Simulation summary

* 2H-Au, ISPIN = 1: r2SCAN+rVV10 ΔHf 0.00 eV/atom
* CaNiAu5As3 (space group Pmn21): r²SCAN ΔHf -0.25 eV/atom
* triclinic Ag2CuSbO4 (space group P-1, triclinic): r2SCAN+rVV10 ΔHf -0.84 eV/atom
* Zr3O (space group P63/mcm): r²SCAN ΔHf -1.44 eV/atom
* monoclinic PdNbO4 (space group P2/c, monoclinic): r²SCAN ΔHf -1.84 eV/atom
* triclinic InMoO3 (space group P-1, triclinic): r²SCAN ΔHf -1.84 eV/atom
* Sn3Te2S10 (space group C2/m): r2SCAN+rVV10 ΔHf -0.27 eV/atom
* Ru2SO6 (space group P-1): r2SCAN+rVV10 ΔHf -1.16 eV/atom
* hexagonal La3Ag3Al2 (space group P-62m, hexagonal): r²SCAN ΔHf -0.29 eV/atom
* monoclinic Ge2SiP4 (space group P2/m, monoclinic): r2SCAN+rVV10 ΔHf -0.05 eV/atom
* trigonal FeAlSb (space group P3m1, trigonal): r2SCAN+rVV10 ΔHf 0.03 eV/atom
* orthorhombic Ti2Ni4P3 (space group Pnma, orthorhombic): r2SCAN+rVV10 ΔHf -0.94 eV/atom
* monoclinic LaBi2ScO6 (space group P21, monoclinic): r2SCAN+rVV10 ΔHf -2.56 eV/atom
* tetragonal La2NbO4 (space group I-4m2, tetragonal): r²SCAN ΔHf -3.19 eV/atom
* monoclinic Mo3As5 (space group Cm, monoclinic): r2SCAN+rVV10 ΔHf -0.23 eV/atom
* monoclinic Ca2VWO6 (space group P21/c, monoclinic): r2SCAN+U ΔHf -2.85 eV/atom
* monoclinic AlZr2Se6 (space group Pm, monoclinic): r2SCAN+rVV10 ΔHf -1.31 eV/atom
* monoclinic TlCaF5 (space group C2/c, monoclinic): r2SCAN+rVV10 ΔHf -2.93 eV/atom
* tetragonal SrRhAl (space group P4/nmm, tetragonal): r²SCAN ΔHf -0.77 eV/atom
* tetragonal RuIrSn6 (space group P4/n, tetragonal): r²SCAN ΔHf -0.14 eV/atom
* BaYO(BO3) (space group P3121): r²SCAN ΔHf -3.31 eV/atom
* ThMo2Tc3O14 (space group R-3m): r2SCAN+U ΔHf -2.14 eV/atom
* monoclinic BiSnGeO5 (space group C2/c, monoclinic): r²SCAN ΔHf -1.61 eV/atom
* tetragonal NiCoMoS4 (space group P-4m2, tetragonal): r2SCAN+rVV10 ΔHf -0.67 eV/atom
* cubic SrCaRuH6 (space group F-43m, cubic): r2SCANh ΔHf -0.74 eV/atom
* monoclinic ZrAs2O5 (space group P21/c, monoclinic): r2SCAN+rVV10 ΔHf -2.18 eV/atom
* tetragonal Cu2O2(SeO4) (space group P42/mcm, tetragonal): r2SCAN+rVV10 ΔHf -0.45 eV/atom
* monoclinic FeInIrS5 (space group C2/m, monoclinic): r2SCAN+rVV10 ΔHf -0.54 eV/atom
* AlB8 (space group C2/m): r²SCAN ΔHf -0.03 eV/atom
* monoclinic RuSF2 (space group P21/m, monoclinic): r2SCAN+rVV10 ΔHf -1.33 eV/atom
* monoclinic AlBN2 (space group P21, monoclinic): r²SCAN ΔHf -1.45 eV/atom
* Ga3CrTe6 (space group Cm): r2SCAN+rVV10 ΔHf -0.36 eV/atom